DFT results

[PBEsol] HfTi2SbN2 in P63/mmc, (10-11) surface: surface energy = 1.44 J/m^2
[r²SCAN+rVV10] CdMg8Na7OF23(1 0 -1) surface in P1: surface energy = 0.82 J/m^2
[r²SCAN+rVV10] GaAsO3 in P-1, (001) surface: surface energy = 0.14 J/m^2
[r²SCAN+rVV10] NiTe3 in C2/m, (10-1) surface, no spin: surface energy = 0.35 J/m^2
[r2SCAN] rubidium bismuth oxide RbBiO3 in R-3, (0001) facet: surface energy = 0.21 J/m^2
[r2SCAN] thallium niobium oxide TlNbO3 in Amm2, (0 1 0) facet: surface energy = 0.53 J/m^2
[r²SCAN+rVV10] potassium lead telluride K2Pb2Te3 in I213, (2 1 1) facet: surface energy = 0.31 J/m^2
[r2SCAN] barium tungsten oxide BaW6O12 in R-3, (10-11) facet (remark: may be polar): surface energy = 1.15 J/m^2